Computed values

Formula	Space group	Method	Optical absorption edge at 1 μm⁻¹ (direct transitions only) [eV]	Calculated absorption onset relative to the band gap [eV]	Optical absorption edge at 10 μm⁻¹ (direct transitions only) [eV]	α_dir(589 nm) [per μm]	Theoretical maximum power conversion efficiency of a 0.5 μm thick solar cell from direct absorption [%]
K2ThSb2O6	P-3m1	r2SCAN+rVV10 shifted to the HSE06 gap	4.68	0.26	4.70	0.00	0.0
Rb2CaBrCl3	Immm	r2SCAN+rVV10 shifted to the HSE06 gap	6.19	0.20	6.99	0.00	0.0
Na2LiTaSe4	P-42m	r2SCAN+rVV10 shifted to the HSE06 gap	3.69	0.20	3.71	0.00	0.6
trigonal RhPbTlF6	P-31c	r2SCAN shifted to the HSE06 gap	3.90	0.02	4.15	0.00	0.1